Relaxed structures from a DFT study of these cases:
- an O vacancy with added H near the interface of Al2O3 on Ge(001)
- an O vacancy near the interface of Al2O3 on Ge(001)

They can include metastable forms and reference structures, such as a clean host or a free molecule. Learned potentials proposed many of the starting structures, and made any amorphous part.

A periodic cell (Al52Ge96H5O89, net moment 1 μB), relaxed in r2SCAN:
242
Lattice="11.3521 0 0 0 11.3521 0 0.9681 0.4424 29.8057" pbc="T T T"
O 8.518 8.743 0.072
Ge 5.033 10.555 0.419
Ge 2.065 1.955 0.504
Ge 4.402 4.225 0.467
Ge 7.482 1.405 0.693
Ge 10.593 4.859 0.727
Ge 1.071 6.524 0.808
Ge 7.463 7.434 0.83
Ge 9.877 9.7 0.875
Ge 3.355 0.298 1.869
Ge 5.973 2.917 1.903
Ge 0.296 3.011 1.904
Ge 3.079 5.721 1.946
Ge 5.834 8.781 1.98
Ge 8.849 5.834 2.092
Ge 0.238 8.452 2.064
Ge 8.769 0.043 2.194
Ge 1.763 10.093 3.203
Ge 4.473 7.226 3.326
Ge 10.292 1.525 3.376
Ge 1.764 4.276 3.45
Ge 7.344 4.382 3.357
Ge 4.639 1.567 3.483
Ge 7.341 9.972 3.542
Ge 10.193 7.205 3.614
Ge 3.085 8.648 4.75
Ge 0.371 0.098 4.754
Ge 8.806 2.94 4.767
Ge 5.938 5.818 4.768
Ge 5.982 0.1 4.9
Ge 3.163 2.907 4.888
Ge 0.318 5.712 4.856
Ge 8.776 8.613 4.968
Ge 10.224 4.316 6.24
Ge 4.566 4.38 6.237
Ge 1.707 7.199 6.227
Ge 4.524 10.011 6.228
Ge 10.268 10.07 6.235
Ge 1.741 1.469 6.266
Ge 7.426 1.527 6.262
Ge 7.352 7.158 6.291
Ge 0.289 2.895 7.647
Ge 3.136 5.775 7.648
Ge 0.281 8.6 7.649
Ge 5.979 2.945 7.654
Ge 8.805 5.728 7.656
Ge 5.936 8.604 7.661
Ge 3.144 11.402 7.678
Ge 8.851 11.462 7.674
Ge 4.567 1.49 9.076
Ge 10.247 1.517 9.11
Ge 1.721 4.316 9.063
Ge 7.402 4.331 9.087
Ge 4.546 7.175 9.074
Ge 10.221 7.153 9.075
Ge 1.717 9.988 9.068
Ge 7.394 10.017 9.06
Ge 3.121 2.876 10.505
Ge 8.795 2.915 10.509
Ge 11.655 5.724 10.489
Ge 5.98 5.766 10.468
Ge 3.101 8.543 10.473
Ge 8.774 8.556 10.479
Ge 0.343 11.439 10.465
Ge 6.01 11.449 10.501
Ge 4.53 9.981 11.816
Ge 10.241 10.013 11.784
Ge 4.575 4.33 11.852
Ge 10.234 4.304 11.918
Ge 1.727 7.121 11.938
Ge 1.722 1.444 11.984
Ge 7.406 1.528 11.978
Ge 7.358 7.143 11.958
Ge 11.622 8.618 13.216
Ge 3.162 5.642 13.33
Ge 8.807 5.696 13.349
Ge 5.865 8.589 13.293
Ge 3.207 11.335 13.338
Ge 8.909 11.401 13.258
Ge 11.571 2.828 13.383
Ge 5.938 2.986 13.367
Ge 7.331 10.086 14.546
Ge 10.19 7.278 14.644
Ge 1.658 9.942 14.724
Ge 4.606 1.459 14.768
Ge 1.768 4.167 14.758
Ge 4.536 7.086 14.787
Ge 10.315 1.279 14.916
Ge 7.513 4.208 14.885
Ge 11.726 5.838 15.821
Ge 6.53 0.552 15.918
Ge 2.501 2.043 15.906
Ge 8.615 8.656 15.965
Ge 8.405 2.221 16.13
Ge 6.407 6.055 16.055
Ge 2.787 8.269 16.101
Ge 0.72 11.513 16.398
O 7.541 7.346 16.659
O 1.453 7.04 16.822
H 10.985 5.212 17.023
O 9.109 9.617 17.328
H 6.216 11.505 17.344
O 3.417 9.124 17.464
O 6.099 3.302 17.557
O 2.888 2.483 17.757
O 5.951 6.039 17.837
O 8.697 2.335 17.951
O 11.848 10.88 18.024
H 3.752 2.181 18.114
O 6.315 9.281 18.094
Al 6.634 7.591 18.534
Al 1.029 6.729 18.579
Al 4.653 9.203 18.65
Al 5.666 4.529 18.662
Al 6.971 2.365 18.822
Al 1.734 3.291 18.835
O 1.87 5.112 18.781
O 11.36 3.126 19.028
Al 8.546 9.489 18.983
O 5.695 1.261 19.197
O 10.748 6.227 19.318
O 1.344 8.236 19.318
O 8.18 7.747 19.37
Al 11.834 9.748 19.374
Al 9.795 2.224 19.523
O 5.06 7.768 19.607
O 10.17 9.215 19.815
O 4.451 4.741 19.861
O 4.382 10.423 19.909
O 6.801 3.928 19.985
O 7.713 10.654 20.02
Al 11.042 4.645 20.134
O 8.076 1.832 20.188
Al 6 11.247 20.156
Al 9.81 7.501 20.329
O 2.502 3.127 20.383
Al 2.783 4.995 20.394
O 10.245 0.75 20.573
O 9.629 3.765 20.644
O 1.367 10.73 20.705
Al 3.094 10.524 21.123
O 1.018 5.071 21.225
O 3.012 6.594 21.156
Al 8.484 0.363 21.336
Al 5.625 4.449 21.309
Al 4.563 7.585 21.306
Al 8.128 3.196 21.393
Al 11.603 0.462 21.657
O 5.649 6.175 21.714
O 11.139 7.44 21.723
O 8.764 6.984 21.786
Al 1.39 6.704 21.903
O 6.239 11.528 21.937
Al 2.712 2.421 21.984
O 3.507 9.038 22.031
O 3.44 0.696 22.052
O 6.241 8.538 22.122
O 4.528 3.34 22.157
O 0.948 1.918 22.348
Al 7.075 7.002 22.308
O 7.178 4.255 22.427
O 8.6 1.787 22.479
O 8.488 10.39 22.671
Al 4.924 0.639 23.061
Al 10.007 7.127 23.059
Al 6.759 9.897 23.121
O 11.256 10.915 23.158
O 2.538 3.276 23.581
O 1.673 6.736 23.576
Al 3.848 9.114 23.786
Al 4.261 3.486 23.919
O 5.117 10.417 23.866
O 7.408 6.47 23.97
Al 9.741 10.287 23.986
Al 0.841 2.703 24.088
Al 8.796 1.887 24.191
Al 7.096 4.615 24.174
O 10.351 5.804 24.22
O 9.962 8.482 24.174
O 4.822 1.844 24.337
O 10.252 2.902 24.398
O 4.43 7.631 24.38
O 7.342 2.793 24.636
O 5.284 4.815 24.571
Al 1.027 10.938 24.575
Al 12.096 5.947 24.717
O 2.573 10.05 24.651
O 7.136 9.15 24.839
O 8.993 11.64 24.962
O 1.283 1.252 25.082
O 12.155 4.262 25.196
Al 9.925 4.405 25.396
Al 7.643 7.502 25.388
Al 4.884 6.391 25.459
O 11.177 10.089 25.575
O 8.148 4.739 25.718
Al 10.701 8.277 25.944
Al 5.163 1.484 26.082
O 11.999 6.999 26.136
O 6.566 0.4 26.192
Al 6.419 9.996 26.289
Al 7.287 3.266 26.394
O 9.042 7.658 26.423
Al 3.23 10.165 26.383
O 3.708 0.595 26.472
O 6.331 6.919 26.474
O 2.748 3.121 26.635
O 3.751 5.903 26.723
Al 8.383 11.72 26.728
Al 2.115 1.461 26.796
O 5.618 3.008 26.839
O 4.869 9.608 26.945
O 8.46 2.169 27.023
Al 0.887 3.856 26.975
O 2.745 8.518 26.961
O 10.423 4.051 27.059
O 1.675 10.978 27.226
Al 2.124 6.847 27.272
O 7.924 9.985 27.32
Al 11.252 10.589 27.443
O 9.984 0.416 27.549
O 11.933 2.191 27.522
Al 3.459 4.36 27.607
O 10.713 8.923 27.658
Al 10.128 2.287 27.798
O 1.763 5.102 27.864
Al 8.981 8.686 27.966
Al 6.391 6.832 28.283
Al 3.865 8.613 28.438
O 6.241 5.187 28.857
O 7.993 7.464 28.895
H 5.567 10.499 28.873
O 2.615 1.363 28.956
O 2.531 7.337 28.971
Al 2.12 11.046 28.998
O 5.234 7.79 29.067
H 10.973 5.037 29.161
O 3.95 3.775 29.348
O 11.755 10.811 29.308
O 3.29 9.93 29.445
O 9.65 2.58 29.481
O 7.335 0.724 29.658

A periodic cell (Al52Ge96H5O89, charge -1), relaxed in r2SCAN:
242
Lattice="11.3521 0 0 0 11.3521 0 0.9681 0.4424 29.8057" pbc="T T T"
O 8.518 8.753 0.072
Ge 5.027 10.571 0.427
Ge 2.06 1.957 0.513
Ge 4.399 4.231 0.474
Ge 7.483 1.418 0.696
Ge 10.591 4.875 0.734
Ge 1.071 6.537 0.811
Ge 7.461 7.449 0.835
Ge 9.876 9.711 0.876
Ge 3.356 0.319 1.886
Ge 5.978 2.936 1.909
Ge 0.297 3.029 1.912
Ge 3.08 5.74 1.946
Ge 5.835 8.801 1.985
Ge 8.85 5.855 2.102
Ge 0.241 8.47 2.066
Ge 8.774 0.06 2.195
Ge 1.759 10.116 3.212
Ge 4.471 7.249 3.33
Ge 10.289 1.547 3.384
Ge 7.343 4.405 3.365
Ge 4.642 1.596 3.493
Ge 1.766 4.302 3.454
Ge 7.341 9.998 3.546
Ge 10.195 7.23 3.62
Ge 0.369 0.126 4.767
Ge 8.808 2.968 4.776
Ge 5.938 5.847 4.776
Ge 3.087 8.678 4.758
Ge 5.989 0.132 4.906
Ge 3.17 2.947 4.896
Ge 0.325 5.743 4.864
Ge 8.779 8.645 4.972
Ge 10.23 4.349 6.244
Ge 1.708 7.237 6.238
Ge 4.525 10.05 6.231
Ge 1.744 1.509 6.263
Ge 7.427 1.561 6.274
Ge 4.566 4.424 6.256
Ge 7.352 7.193 6.292
Ge 10.263 10.101 6.251
Ge 8.852 0.15 7.692
Ge 0.303 2.937 7.65
Ge 5.984 2.986 7.668
Ge 3.141 5.831 7.671
Ge 8.812 5.77 7.653
Ge 0.285 8.638 7.667
Ge 5.944 8.649 7.661
Ge 3.149 11.455 7.675
Ge 4.568 1.533 9.089
Ge 10.26 1.564 9.113
Ge 1.73 4.357 9.074
Ge 7.414 4.382 9.087
Ge 10.219 7.186 9.088
Ge 4.55 7.251 9.092
Ge 1.716 10.057 9.065
Ge 7.389 10.057 9.077
Ge 3.132 2.924 10.521
Ge 8.824 2.975 10.506
Ge 5.994 5.827 10.457
Ge 11.661 5.761 10.504
Ge 8.784 8.604 10.493
Ge 3.12 8.664 10.484
Ge 0.35 11.495 10.485
Ge 6.007 11.496 10.524
Ge 4.604 4.393 11.837
Ge 10.244 10.067 11.804
Ge 1.729 7.224 11.881
Ge 4.511 10.094 11.904
Ge 1.725 1.508 12.012
Ge 7.442 1.571 11.951
Ge 10.257 4.331 11.958
Ge 7.356 7.197 11.966
Ge 3.152 5.758 13.227
Ge 11.644 8.682 13.225
Ge 5.994 3.028 13.319
Ge 5.863 8.647 13.319
Ge 8.925 11.467 13.279
Ge 8.824 5.753 13.353
Ge 11.582 2.847 13.452
Ge 3.186 11.469 13.459
Ge 10.191 7.341 14.647
Ge 7.309 10.172 14.554
Ge 1.831 4.284 14.652
Ge 4.569 1.712 14.811
Ge 4.524 7.112 14.776
Ge 1.615 10.018 14.782
Ge 7.566 4.221 14.872
Ge 10.392 1.212 14.988
Ge 11.751 5.886 15.774
Ge 6.472 0.66 15.898
Ge 6.4 6.05 16.023
Ge 8.583 8.706 15.962
Ge 8.452 2.201 16.131
Ge 2.769 8.3 16.094
Ge 3.694 3.606 16.191
O 7.504 7.38 16.627
Ge 0.868 11.55 16.586
O 1.439 7.072 16.835
H 2.111 1.757 17.03
H 11.023 5.194 16.953
H 6.165 11.567 17.316
O 2.551 2.587 17.433
O 9.079 9.606 17.357
O 6.239 3.238 17.54
O 3.42 9.106 17.479
O 6.002 5.984 17.821
O 8.751 2.281 17.962
O 11.736 10.626 18.001
O 6.34 9.274 18.146
Al 6.637 7.551 18.513
Al 5.669 4.451 18.603
Al 1.02 6.694 18.577
Al 4.663 9.182 18.652
Al 7.027 2.296 18.829
Al 1.697 3.286 18.779
O 1.872 5.101 18.769
Al 8.534 9.439 19.004
O 11.34 3.117 19.063
O 5.779 1.185 19.215
O 10.736 6.18 19.317
O 8.171 7.686 19.373
O 1.354 8.143 19.42
Al 11.817 9.644 19.42
Al 9.811 2.2 19.535
O 5.053 7.724 19.586
O 4.469 4.708 19.821
O 10.15 9.145 19.858
O 4.394 10.38 19.927
O 6.804 3.87 19.984
O 7.742 10.598 20.072
O 8.117 1.792 20.203
Al 11.035 4.613 20.156
Al 6.028 11.177 20.169
O 2.504 3.082 20.318
Al 9.79 7.435 20.332
Al 2.799 4.952 20.358
O 10.266 0.715 20.584
O 9.625 3.746 20.687
O 1.369 10.679 20.71
Al 3.098 10.486 21.12
O 1.035 5.028 21.221
O 3.035 6.532 21.164
Al 8.525 0.329 21.339
Al 5.626 4.421 21.271
Al 4.56 7.542 21.282
Al 8.116 3.163 21.393
Al 11.623 0.425 21.654
O 5.655 6.143 21.701
O 11.129 7.376 21.725
O 8.753 6.948 21.803
Al 2.714 2.403 21.938
Al 1.399 6.67 21.877
O 3.43 0.666 22.049
O 3.503 8.997 22.032
O 6.224 11.464 21.963
O 4.513 3.325 22.125
O 6.234 8.511 22.129
O 0.954 1.893 22.333
Al 7.066 6.975 22.31
O 7.164 4.219 22.432
O 8.591 1.751 22.489
O 8.495 10.364 22.688
Al 4.906 0.598 23.065
Al 10.008 7.098 23.061
Al 6.753 9.883 23.111
O 11.261 10.891 23.162
O 2.538 3.251 23.555
O 1.667 6.72 23.559
Al 3.842 9.075 23.783
Al 4.258 3.465 23.886
O 5.103 10.384 23.891
O 7.39 6.444 23.979
Al 9.745 10.264 23.992
Al 0.849 2.682 24.067
Al 8.798 1.863 24.192
Al 7.089 4.586 24.17
O 10.35 5.782 24.232
O 9.972 8.457 24.179
O 4.823 1.827 24.322
O 10.255 2.88 24.397
O 4.423 7.603 24.399
O 7.344 2.766 24.645
O 5.276 4.784 24.57
O 2.57 10.023 24.65
Al 1.029 10.915 24.572
Al 12.102 5.928 24.707
O 7.136 9.13 24.841
O 9.003 11.62 24.972
O 1.287 1.233 25.073
O 12.168 4.241 25.186
Al 9.922 4.384 25.391
Al 7.64 7.482 25.389
Al 4.889 6.359 25.463
O 11.182 10.07 25.58
O 8.146 4.717 25.718
Al 10.704 8.255 25.944
Al 5.166 1.473 26.068
O 12.007 6.979 26.132
O 6.567 11.738 26.188
Al 6.416 9.982 26.281
Al 7.29 3.246 26.396
O 9.04 7.643 26.426
Al 3.235 10.148 26.375
O 3.71 0.581 26.462
O 6.333 6.898 26.48
O 2.751 3.104 26.636
O 3.757 5.884 26.732
Al 8.385 11.704 26.73
Al 2.115 1.445 26.778
O 5.621 2.989 26.843
O 8.461 2.151 27.032
Al 0.892 3.839 26.965
O 2.748 8.504 26.959
O 4.871 9.598 26.955
O 10.428 4.034 27.052
O 1.681 10.966 27.225
Al 2.129 6.831 27.27
O 7.92 9.973 27.321
Al 11.257 10.572 27.442
O 11.936 2.172 27.514
Al 3.458 4.342 27.611
O 9.986 11.75 27.555
O 10.715 8.905 27.66
Al 10.132 2.272 27.796
O 1.762 5.085 27.862
Al 8.981 8.677 27.964
Al 6.394 6.825 28.288
Al 3.869 8.605 28.435
O 6.246 5.182 28.864
O 7.994 7.463 28.903
H 5.556 10.521 28.881
O 2.617 1.358 28.969
O 2.533 7.326 28.969
Al 2.125 11.04 28.998
O 5.236 7.783 29.071
H 10.975 5.054 29.166
O 11.76 10.803 29.304
O 3.95 3.773 29.354
O 3.29 9.919 29.445
O 9.656 2.579 29.478
O 7.331 0.739 29.666

A periodic cell (Al52Ge96H5O89, charge +1), relaxed in r2SCAN:
242
Lattice="11.3521 0 0 0 11.3521 0 0.9681 0.4424 29.8057" pbc="T T T"
O 8.517 8.744 0.077
Ge 5.026 10.557 0.411
Ge 2.06 1.959 0.503
Ge 4.398 4.228 0.47
Ge 7.479 1.408 0.692
Ge 10.587 4.859 0.716
Ge 1.067 6.523 0.808
Ge 7.459 7.435 0.826
Ge 9.876 9.702 0.875
Ge 3.35 0.298 1.864
Ge 5.967 2.916 1.903
Ge 0.287 3.012 1.898
Ge 3.072 5.719 1.948
Ge 5.824 8.78 1.97
Ge 8.843 5.831 2.085
Ge 0.233 8.45 2.064
Ge 8.762 0.04 2.193
Ge 1.758 10.092 3.195
Ge 4.467 7.226 3.321
Ge 10.286 1.524 3.372
Ge 1.753 4.272 3.447
Ge 7.339 4.381 3.351
Ge 4.629 1.565 3.48
Ge 7.33 9.969 3.536
Ge 10.184 7.201 3.608
Ge 3.078 8.648 4.744
Ge 0.364 0.093 4.75
Ge 8.799 2.938 4.76
Ge 5.931 5.816 4.762
Ge 5.973 0.097 4.894
Ge 3.151 2.902 4.885
Ge 0.309 5.709 4.852
Ge 8.765 8.608 4.96
Ge 10.215 4.311 6.234
Ge 4.555 4.378 6.225
Ge 1.7 7.197 6.217
Ge 4.515 10.009 6.223
Ge 10.259 10.061 6.225
Ge 1.731 1.462 6.265
Ge 7.417 1.524 6.252
Ge 7.344 7.153 6.285
Ge 0.278 2.89 7.641
Ge 5.966 2.942 7.641
Ge 3.129 5.774 7.636
Ge 0.271 8.591 7.642
Ge 8.796 5.72 7.651
Ge 5.926 8.6 7.652
Ge 3.136 11.395 7.678
Ge 8.843 11.455 7.658
Ge 1.717 4.311 9.046
Ge 7.391 10.011 9.043
Ge 4.563 1.489 9.071
Ge 10.231 1.508 9.097
Ge 7.381 4.328 9.075
Ge 10.213 7.142 9.07
Ge 4.538 7.17 9.063
Ge 1.704 9.977 9.061
Ge 3.116 2.881 10.493
Ge 8.769 2.902 10.492
Ge 11.652 5.708 10.48
Ge 5.972 5.767 10.463
Ge 3.096 8.536 10.466
Ge 8.76 8.546 10.468
Ge 6.015 11.444 10.488
Ge 11.676 11.428 10.454
Ge 4.571 4.332 11.849
Ge 4.544 9.97 11.793
Ge 10.219 10.004 11.774
Ge 10.199 4.296 11.891
Ge 1.725 7.106 11.923
Ge 1.712 1.441 11.951
Ge 7.392 1.523 11.979
Ge 7.349 7.138 11.958
Ge 11.599 8.587 13.182
Ge 11.545 2.825 13.337
Ge 3.164 5.646 13.337
Ge 8.804 5.694 13.348
Ge 5.864 8.591 13.306
Ge 3.235 11.352 13.285
Ge 8.874 11.368 13.258
Ge 5.924 2.988 13.369
Ge 1.714 9.895 14.608
Ge 7.306 10.082 14.591
Ge 1.727 4.16 14.696
Ge 10.198 7.263 14.651
Ge 4.584 1.459 14.761
Ge 4.554 7.08 14.815
Ge 10.224 1.329 14.881
Ge 7.506 4.21 14.881
Ge 11.735 5.831 15.845
Ge 6.474 0.541 15.967
Ge 2.579 2.19 15.993
Ge 8.628 8.652 15.981
Ge 0.826 0.279 16.064
Ge 6.432 6.049 16.085
Ge 2.791 8.274 16.105
Ge 8.338 2.235 16.17
O 7.585 7.323 16.673
O 1.451 7.068 16.828
H 11.011 5.21 17.055
O 9.136 9.643 17.327
H 6.105 0.264 17.413
O 6.218 3.328 17.531
O 3.311 9.254 17.471
O 2.721 2.545 17.684
H 1.85 10.302 17.73
O 0.939 10.682 17.847
O 5.951 6.035 17.851
O 8.737 2.328 17.958
O 6.257 9.256 18.008
Al 1.034 6.735 18.6
Al 6.607 7.603 18.552
Al 4.623 9.235 18.631
Al 5.649 4.494 18.65
Al 7.018 2.377 18.837
Al 1.737 3.309 18.825
O 1.864 5.154 18.805
Al 8.572 9.505 18.982
O 5.803 1.21 19.142
O 11.351 3.168 19.062
O 10.746 6.257 19.324
O 1.392 8.24 19.334
O 8.171 7.785 19.37
Al 11.868 9.717 19.453
Al 9.815 2.267 19.554
O 5.029 7.803 19.597
O 10.201 9.232 19.786
O 4.453 4.763 19.858
O 4.388 10.447 19.901
O 6.786 3.909 19.989
O 7.734 10.644 20.024
O 8.114 1.848 20.208
Al 11.048 4.67 20.157
Al 6.022 11.243 20.16
Al 9.807 7.509 20.338
O 2.483 3.17 20.4
Al 2.783 5.012 20.402
O 10.279 0.749 20.544
O 9.624 3.804 20.673
O 1.381 10.755 20.693
Al 3.12 10.557 21.134
O 3.02 6.608 21.179
Al 8.487 0.372 21.347
Al 5.625 4.463 21.304
O 1.008 5.11 21.251
Al 4.564 7.602 21.31
Al 8.137 3.207 21.42
Al 11.611 0.492 21.67
O 5.666 6.196 21.691
O 11.145 7.487 21.718
O 8.772 7.002 21.787
Al 1.395 6.731 21.919
O 6.258 11.554 21.932
Al 2.72 2.454 21.984
O 3.511 9.064 22.03
O 3.451 0.723 22.053
O 6.248 8.556 22.116
O 4.532 3.356 22.161
Al 7.081 7.018 22.31
O 0.955 1.94 22.357
O 7.177 4.27 22.432
O 8.631 1.792 22.491
O 8.499 10.399 22.675
Al 4.94 0.664 23.061
Al 10.02 7.147 23.063
Al 6.769 9.904 23.133
O 11.268 10.926 23.155
O 2.544 3.298 23.588
O 1.659 6.787 23.593
Al 3.853 9.132 23.788
Al 4.267 3.502 23.924
O 5.126 10.436 23.856
O 7.412 6.486 23.97
Al 9.752 10.302 23.997
Al 0.85 2.724 24.099
Al 8.808 1.901 24.206
Al 7.099 4.631 24.178
O 10.356 5.82 24.221
O 9.966 8.497 24.179
O 4.83 1.861 24.341
O 10.261 2.919 24.41
O 4.438 7.645 24.371
O 7.35 2.808 24.637
O 5.288 4.833 24.573
Al 1.035 10.952 24.581
Al 12.099 5.966 24.727
O 2.581 10.064 24.655
O 7.137 9.161 24.844
O 8.998 11.652 24.969
O 1.288 1.267 25.087
O 12.163 4.282 25.204
Al 9.928 4.424 25.404
Al 7.645 7.512 25.393
Al 4.884 6.408 25.46
O 11.178 10.105 25.574
O 8.149 4.756 25.723
Al 10.704 8.289 25.95
Al 5.164 1.497 26.087
O 6.568 0.412 26.197
O 11.998 7.009 26.151
Al 6.422 10.008 26.296
Al 7.289 3.28 26.396
O 9.045 7.668 26.426
Al 3.233 10.176 26.388
O 3.71 0.605 26.478
O 6.33 6.933 26.477
O 2.751 3.132 26.639
O 3.751 5.916 26.723
Al 8.384 11.733 26.735
Al 2.117 1.473 26.8
O 5.619 3.024 26.842
O 8.462 2.184 27.025
Al 0.892 3.87 26.983
O 2.748 8.529 26.968
O 4.872 9.618 26.95
O 10.427 4.067 27.066
O 1.675 10.987 27.229
Al 2.126 6.857 27.279
O 7.925 9.996 27.326
Al 11.251 10.604 27.444
O 11.935 2.204 27.527
O 9.984 0.43 27.557
Al 3.467 4.369 27.607
O 10.712 8.939 27.661
Al 10.13 2.302 27.802
O 1.771 5.111 27.876
Al 8.981 8.695 27.967
Al 6.387 6.842 28.285
Al 3.866 8.624 28.446
O 6.234 5.197 28.861
O 7.993 7.47 28.895
H 5.562 10.508 28.862
O 2.615 1.369 28.955
O 2.532 7.348 28.978
Al 2.119 11.051 29
O 5.236 7.801 29.077
H 10.963 5.038 29.153
O 11.755 10.82 29.315
O 3.951 3.776 29.356
O 9.647 2.59 29.488
O 3.29 9.94 29.456
O 7.33 0.728 29.66
